{"compound": "Ba2ZnBiN", "space_group": "P21/m", "system": "(111) surface", "method": "r2SCAN+rVV10", "E_surf [J m-2]": 0.59}
{"compound": "(110)-oriented monoclinic MgMoO₃ surface", "space_group": "C2/m", "method": "r²SCAN", "E_surf [J m-2]": 0.77}
{"compound": "pašavaite (Pd₃Pb₂Te₂)", "system": "(001) face", "method": "r²SCAN", "E_surf [J m-2]": 0.14}
{"compound": "AuBe", "space_group": "Pm-3m", "system": "(110) surface", "method": "GGA-PBE", "E_surf [J m-2]": 1.01}
{"compound": "(0001)-oriented hexagonal La₃Mg₃Ni₂Ag surface", "space_group": "P6̄2m", "system": "non-spin-polarized", "method": "r²SCAN", "E_surf [J m-2]": 0.93}
{"compound": "(001)-oriented tetragonal Tl₂CaF₄ surface", "space_group": "I4/mmm", "method": "r2SCAN+rVV10", "E_surf [J m-2]": 0.15}
{"compound": "La3C2N2", "space_group": "C2/m", "system": "(10-1) surface", "method": "r2SCAN+rVV10", "E_surf [J m-2]": 0.87}
{"compound": "(102)-oriented orthorhombic BaAuGa surface", "space_group": "Pnma", "method": "r²SCAN", "E_surf [J m-2]": 0.61}
{"compound": "BaSrPtBi", "space_group": "F-43m", "system": "(110) surface", "method": "r²SCAN", "E_surf [J m-2]": 0.23}
{"compound": "Y2Ru", "space_group": "I4/mcm", "system": "(310) surface", "method": "GGA-PBE", "E_surf [J m-2]": 1.04}
{"compound": "(111)-oriented orthorhombic SrSn surface", "space_group": "Cmcm", "method": "r²SCAN", "E_surf [J m-2]": 0.52}
{"compound": "(100)-oriented orthorhombic Nd₄O₄Se₃ surface", "space_group": "Amm2", "method": "r²SCAN", "E_surf [J m-2]": 0.96}
{"compound": "(001)-oriented tetragonal NaCaAs surface", "space_group": "P4/nmm", "method": "r2SCAN+rVV10", "E_surf [J m-2]": 0.44}
{"compound": "(001)-oriented tetragonal CsPd₂Pb₂ surface", "space_group": "I4/mmm", "method": "r²SCAN", "E_surf [J m-2]": 0.25}
{"compound": "(101̄1)-oriented hexagonal YPt₂Pb surface", "space_group": "P6₃/mmc", "method": "r2SCAN+rVV10", "E_surf [J m-2]": 1.36}
{"compound": "(101)-oriented tetragonal TbIrSi₃ surface", "space_group": "I4mm", "method": "r²SCAN", "E_surf [J m-2]": 1.39}
{"compound": "(001)-oriented tetragonal Li₂Ti₄Os₂Rh₃ surface", "space_group": "I4/mmm", "method": "r2SCAN+rVV10", "E_surf [J m-2]": 0.49}
{"compound": "(0001)-oriented hexagonal Ho₅Ir₃ surface", "space_group": "P6₃/mcm", "system": "different surface termination", "method": "r²SCAN", "E_surf [J m-2]": 1.14}
{"compound": "(011̄2)-oriented trigonal YAl₂Si₂ surface", "space_group": "P3̄m1", "method": "r²SCAN", "E_surf [J m-2]": 0.88}
{"compound": "(105)-oriented tetragonal Zr₂Ni surface", "space_group": "I4/mmm", "system": "non-spin-polarized", "method": "r²SCAN", "remark": "perhaps lowered by a distortion", "E_surf [J m-2]": 1.82}
{"compound": "BaCo2Si2", "space_group": "I4/mmm", "system": "(001) surface, no spin", "method": "GGA-PBE", "E_surf [J m-2]": 0.81}
{"compound": "(001)-oriented tetragonal MgAu₃ surface", "space_group": "I4/mmm", "method": "r²SCAN", "E_surf [J m-2]": 1.14}
{"compound": "(010)-oriented orthorhombic Au₃In₂Bi surface", "space_group": "Cmcm", "method": "r2SCAN+rVV10", "E_surf [J m-2]": 0.60}
{"compound": "CuFe2S6", "space_group": "P21212", "system": "(001) surface, no spin", "method": "r2SCAN+rVV10", "E_surf [J m-2]": 0.60}